According to PET-MAD-S 1.6 (machine-learned potential), Ba2SrNa in P4mm has a softest optical mode frequency at q = 0 (negative if unstable) of 42.81 cm-1.
At the DFT (PBEsol) level, MgZr2Sn in P4/mmm shows a near-Fermi-level density of states (DOS, window half-width ≈ 0.2 eV) of 0.802 states/eV per atom, a Fermi-surface average of vF of 4.145 10⁵ m/s, a Hill shear modulus of 47.51 GPa, a Young's modulus E in the Hill approximation of 121.9 GPa, a C11 of 129.3 GPa and a C12 of 75.96 GPa.
According to PET-MAD-S 1.6+D3(BJ) (machine-learned potential), H6O2ICl in R3m (-1% isotropic strain within the (0001) plane) has a softest optical mode frequency at q = 0 (negative if unstable) of 68.29 cm-1.
At the DFT-LDA level, LiFePb2O6 in R3 shows a V/N of 10.9 Å³ per atom.
At the DFT (PBEsol) level, Li2RuBr6 in R-3 shows a magnetic moment per atom of 0.22 μB/atom.
At the DFT (PBEsol) level, Mg3Zn3S2Se2Te2 in C2 shows a formation energy per atom of -0.87 eV atom⁻¹.
According to r2SCAN+rVV10, PdAuIn4 in P4/mmm has a V/N of 22.3 Å³ per atom.
At the DFT (PBEsol) level, w-boron arsenide (under biaxial strain of +1% in the (10-10) plane, other dimensions fixed) shows a ΔE vs. the undeformed cell of 3.101 meV per atom and a half-trace of the in-plane stress tensor (compression negative) of 3.642 GPa.
At the PET-OMat-S (machine-learned potential) level, RbAu3Ge in R3m shows a maximum phonon frequency at Γ (simulation cell) of 196.6 cm-1.
At the SevenNet-l3i5 (machine-learned potential) level, SnB2TiS6 in R-3 shows a V/N of 20.3 Å³ per atom.
At the DFT (r2SCAN) level, SrCaPCl in P3m1 shows a formation energy per atom of -1.91 eV atom⁻¹.
According to optB88-vdW, Li2SiSSe2 in Cmc2_1 has a formation energy per atom of -1.00 eV atom⁻¹.